stepped Si(001)-(2×1) with nonrebonded SB steps, H-terminated except at the reaction site, reaction Ge2H6(g) → Ge2H5* + H* (dissociative adsorption) at two neighbouring atoms of a step's edge (bare Si and bare Si), 4.73 nm² cell by r2SCAN+rVV10 => Ge-Si internuclear distance across the new bond in the optimized product structure 2.38 Å, H-Si internuclear distance across the new bond in the optimized product structure 1.50 Å
H-covered Si0.75Ge0.25(001)-2×1, strained to the lattice of Si (−1.0%), reaction GeH4(g) + H* → GeH3* + H2(g) (exchange with a surface group; the molecule's Ge atom gives one of its own H atoms to the leaving group, and takes the surface's) at a surface Si atom, 2.36 nm² cell by r2SCAN+rVV10 (remark: one random arrangement of the alloy; other bonds change too) => Ge-Si internuclear distance across the new bond in the optimized product structure 2.37 Å, Ge-H internuclear distance across the new bond in the optimized product structure 1.53 Å
clean Si(001)-2×1, with one Sn atom in the nearest like top site that isn't bonded to the site, reaction GeH4(g) → GeH3* + H* (dissociative adsorption) at the two atoms of one dimer (bare Si and bare Si), 2.36 nm² cell by r2SCAN+rVV10 => Ge-Si internuclear distance across the new bond in the optimized product structure 2.37 Å, H-Si internuclear distance across the new bond in the optimized product structure 1.49 Å